| formula | symmetry | system | functional | remark | result |
|---|---|---|---|---|---|
| TiSO5 | Pnma | under biaxial strain of +0.8% in the (001) plane | r2SCAN meta-GGA | doubtful | directional harmonic mean hole mass ⟨1/mh*⟩⁻¹ 1.612 m_0 |
| YScIn2N4 | Fmmm | - | DFT-LDA | - | directional harmonic mean hole mass ⟨1/mh*⟩⁻¹ 0.475 m_0 |
| Sr2CaTi2O7 | I4mm | shear strain of +2.25% between the [001] and [110] directions | DFT (PBE) | doubtful: the cells may differ in a second way, such as a distortion that only some of them made, so their differences needn't come from the stated change | directional harmonic mean hole mass ⟨1/mh*⟩⁻¹ 1.361 m_0; strain-induced change in total energy 0.454 meV atom⁻¹; shear stress 1.365 GPa |
| Pt3HgO6 | Cmmm | - | rSCAN | doubtful | directional harmonic mean hole mass ⟨1/mh*⟩⁻¹ 0.573 m_0 |
| BaSrMg4Bi4 | P-3m1 | - | DFT (PBEsol) | - | directional harmonic mean hole mass ⟨1/mh*⟩⁻¹ 0.081 m_0 |
| PbSrZrSnO6 | F-43m | - | rVV10 | doubtful | directional harmonic mean hole mass ⟨1/mh*⟩⁻¹ 1.494 m_0 |
| ScInSiGeO7 | P1 | +2.4% biaxial (001) strain at constant perpendicular cell length | r2SCAN+D3(BJ)-ATM | - | directional harmonic mean hole mass ⟨1/mh*⟩⁻¹ 2.244 m_0 |
| LuNbP2I2 | Pm | under biaxial strain of +4.5% in the (100) plane | DFT-LDA | doubtful | directional harmonic mean hole mass ⟨1/mh*⟩⁻¹ 1.480 m_0 |
| KLaMg2O4 | P4/mmm | under biaxial strain of -3% in the (001) plane | DFT (PBEsol) | doubtful | directional harmonic mean hole mass ⟨1/mh*⟩⁻¹ 1.051 m_0 |
| ordered W0.75Mo0.25S2 | P-6m2 | shear strain of +0.75% between the [1-100] and [0001] directions | GFN1-xTB (tight binding) | - | directional harmonic mean hole mass ⟨1/mh*⟩⁻¹ 0.703 m_0; strain-induced change in total energy 0.030 meV atom⁻¹; shear stress 0.081 GPa |
| Mg3CdZn2Te6 | P3m1 | - | revPBE | - | directional harmonic mean hole mass ⟨1/mh*⟩⁻¹ 0.363 m_0 |
| Nb2O5 | Pmmn | under biaxial strain of +0.75% in the (010) plane | DFT (PBE) | - | directional harmonic mean hole mass ⟨1/mh*⟩⁻¹ 2.166 m_0 |